Within DFT (PBEsol), CoIn4 [Ibam] is found to have a theoretical density of 7.956 g/cc, an average nearest-neighbour interatomic distance of 2.638 Å, a lattice parameter along the a axis of 6.918 Å, a lattice parameter b of 11.30 Å, a cell length c of 5.532 Å and a mean bond length between the In site and its 2 nearest neighbours of 2.644 Å.
CBr3F3Ge [C2/m] was studied in HSE06+D3, where its theoretical density equals 3.019 g/cc, its average nearest-neighbour interatomic distance equals 1.774 Å, its lattice parameter along the a axis equals 12.57 Å, its lattice parameter b equals 9.701 Å, its cell length c equals 6.878 Å and its conventional unit cell angle β equals 90.96 degrees.
HfIr5Cd4 [P4/mmm] was studied in r2SCAN meta-GGA (remark: doubtful), where its theoretical density equals 15.75 g/cc and its cell length c equals 15.79 Å.
Within DFT (PBEsol), Ag2Se3Si [Cc] (P = 3 GPa) is found to have a theoretical density of 6.277 g/cc, an average nearest-neighbour interatomic distance of 2.359 Å, a minimum distance from Se to its nearest neighbors of 2.233 Å, a longest Se bond length in the first coordination shell of 3.491 Å and a volumetric change of -11.15 %.
In the lab, unstrained NiSi2 (cubic, Fm-3m) shows a density of 4.83 g/cm³ (298 K). NiSi2 [Fm-3m] (+1.5% biaxial strain in the (001) plane) was studied in r2SCAN meta-GGA, where its theoretical density equals 4.850 g/cc, its average nearest-neighbour interatomic distance equals 2.338 Å, its minimum distance from Ni to its nearest neighbors equals 2.338 Å, its longest Ni bond length in the first coordination shell equals 2.338 Å and its lattice strain Δd/d_0 of the (001) planes equals -2.126 %.
K2N2Ti [P-3m1] was studied in r2SCAN meta-GGA, where its theoretical density equals 2.768 g/cc, its average nearest-neighbour interatomic distance equals 2.309 Å, its lattice parameter along the a axis equals 3.175 Å, its cell length c equals 10.59 Å and its mean bond length between the K site and its 3 nearest neighbours equals 2.597 Å.
CuFe3O [Pm-3m] was studied in DFT (PBEsol), where its theoretical density equals 7.727 g/cc, its average nearest-neighbour interatomic distance equals 2.035 Å, its lattice parameter along the a axis equals 3.759 Å and its mean bond length between the Fe site and its 2 nearest neighbours equals 1.879 Å.
Within r2SCAN meta-GGA, LiO3Ru [R-3m] is found to have a theoretical density of 4.302 g/cc, an average nearest-neighbour interatomic distance of 1.959 Å, a lattice parameter along the a axis of 5.306 Å, a cell length c of 14.82 Å and a mean bond length between the Li site and its 9 nearest neighbours of 2.588 Å.
Experiment gives HfO2 (tetragonal, P42/nmc) a density of 10 g/cm³ (high-temperature form). Within DFT (PBEsol), rutile HfO2 [P4_2/mnm] is found to have a theoretical density of 9.444 g/cc, an average nearest-neighbour interatomic distance of 2.076 Å, a lattice parameter along the a axis of 4.811 Å, a cell length c of 3.198 Å and a mean bond length between the Hf site and its 6 nearest neighbours of 2.077 Å.
Co2Ni4PdPt [Pmm2] was studied in r2SCAN meta-GGA, where its theoretical density equals 11.37 g/cc, its average nearest-neighbour interatomic distance equals 2.497 Å, its lattice parameter along the a axis equals 3.626 Å, its lattice parameter b equals 3.656 Å, its cell length c equals 7.205 Å and its mean bond length between the Co site and its 12 nearest neighbours equals 2.567 Å.
MoNbTe4 [Amm2] was studied in r2SCAN+rVV10, where its theoretical density equals 7.312 g/cc, its average nearest-neighbour interatomic distance equals 2.740 Å, its lattice parameter along the a axis equals 3.657 Å, its lattice parameter b equals 13.88 Å, its cell length c equals 6.255 Å and its mean bond length between the Nb site and its 6 nearest neighbours equals 2.786 Å.
Within r2SCAN meta-GGA, ordered Sn0.5Ge0.5 [P6_3/mmc] is found to have a theoretical density of 6.597 g/cc, an average nearest-neighbour interatomic distance of 2.890 Å, a lattice parameter along the a axis of 4.006 Å, a cell length c of 6.931 Å and a shortest Sn nearest-neighbor distance of 2.890 Å.
Within r2SCAN meta-GGA, Pd5SiTa [P4/mmm] is found to have a theoretical density of 11.53 g/cc, an average nearest-neighbour interatomic distance of 2.549 Å, a lattice parameter along the a axis of 3.943 Å, a cell length c of 6.864 Å and a mean bond length between the Ta site and its 12 nearest neighbours of 2.788 Å.
Cd4SSe2Te [P1] (P1 site ordering, fraction of unlike pairs = 60%) was studied in r2SCAN meta-GGA, where its theoretical density equals 5.405 g/cc, its average nearest-neighbour interatomic distance equals 2.627 Å, its lattice parameter along the a axis equals 8.357 Å, its lattice parameter b equals 8.358 Å and its cell length c equals 8.739 Å.
As measured, MgSe (Fm-3m) has a density of 4.21 g/cm³ (rock salt) and a = 5.46 Å (rock salt, 300 K, X-ray diffraction). rock-salt MgSe [Fm-3m] was studied in DFT (PBEsol), where its theoretical density equals 4.242 g/cc, its average nearest-neighbour interatomic distance equals 2.724 Å, its lattice parameter along the a axis equals 5.448 Å and its mean bond length between the Mg site and its 6 nearest neighbours equals 2.724 Å.
C18H10F2N2 [P2_1/c] was studied in HSE06+D3, where its theoretical density equals 1.549 g/cc, its average nearest-neighbour interatomic distance equals 1.182 Å, its lattice parameter along the a axis equals 14.20 Å, its lattice parameter b equals 5.743 Å, its conventional unit cell angle β equals 101.4 degrees and its first-shell ⟨d⟩ at the F site equals 1.355 Å.
HfO3Zn [R3c] was studied in DFT (PBEsol), where its theoretical density equals 8.492 g/cc, its average nearest-neighbour interatomic distance equals 2.003 Å, its lattice parameter along the a axis equals 5.264 Å, its cell length c equals 14.27 Å and its mean bond length between the Hf site and its 6 nearest neighbours equals 2.078 Å.
Within r2SCAN meta-GGA, Ru2AgCu5 [P3m1] is found to have a theoretical density of 10.06 g/cc, an average nearest-neighbour interatomic distance of 2.567 Å, a lattice parameter along the a axis of 2.631 Å, a cell length c of 17.29 Å and a mean bond length between the Ag site and its 12 nearest neighbours of 2.731 Å.
Within r2SCAN meta-GGA, V6MnCo [Pm-3] is found to have a theoretical density of 7.013 g/cc, an average nearest-neighbour interatomic distance of 2.377 Å, a lattice parameter along the a axis of 4.631 Å and a mean bond length between the Mn site and its 12 nearest neighbours of 2.587 Å.
Within DFT (PBEsol), BiIn4 [P-3m1] is found to have a theoretical density of 8.234 g/cc, an average nearest-neighbour interatomic distance of 3.284 Å, a lattice parameter along the a axis of 3.421 Å, a cell length c of 13.29 Å and a shortest Bi nearest-neighbor distance of 3.390 Å.
Nb4W [C2/m] was studied in r2SCAN meta-GGA, where its theoretical density equals 10.56 g/cc, its average nearest-neighbour interatomic distance equals 2.795 Å, its lattice parameter along the a axis equals 13.47 Å, its lattice parameter b equals 4.638 Å, its cell length c equals 2.821 Å and its conventional unit cell angle β equals 97.75 degrees.
Mo2NbSe8W [P3m1] was studied in rVV10, where its theoretical density equals 7.010 g/cc, its average nearest-neighbour interatomic distance equals 2.587 Å, its lattice parameter along the a axis equals 3.392 Å, its cell length c equals 26.16 Å and its mean bond length between the Nb site and its 6 nearest neighbours equals 2.616 Å.
Within r2SCAN meta-GGA, Ba2HfS4 [Pbam] is found to have a theoretical density of 4.996 g/cc, an average nearest-neighbour interatomic distance of 2.701 Å, a lattice parameter along the a axis of 7.733 Å, a lattice parameter b of 12.28 Å, a cell length c of 4.069 Å and a mean bond length between the Ba site and its 7 nearest neighbours of 3.179 Å.
In2Sb2Se3Te3 [R3m] was studied in rev-vdW-DF2, where its theoretical density equals 6.250 g/cc, its average nearest-neighbour interatomic distance equals 2.908 Å, its lattice parameter along the a axis equals 4.163 Å, its cell length c equals 58.05 Å and its mean bond length between the In site and its 6 nearest neighbours equals 2.885 Å.